Simulation summary

compound  symmetry  case  method  result
MnAuZn$_{2}$ (100)  I$\bar{4}$m2, tetragonal  6.0 Å thick film  GGA-PBEsol  total magnetic moment per atom 0.96 μB per atom
Ti$_{2}$NiAu (110)  P4mm, tetragonal  4.5 Å thick film  BEEF-vdW  DOS near E$_{F}$ (about ±0.2 eV) 0.978 states/eV per atom